DFT results

Q: What does RPBE//rev-vdW-DF2 give for the formation of CHOH* and O* from HCOOH* on the Mo(110) slab with EtCp preadsorbed at a surface density of 2.3 nm⁻² (supercell area of 1.75 nm²) (remark: any barrier to entering the layer is left out)?
A: The energy of the transition state relative to the gas-phase reactant is 0.24 eV.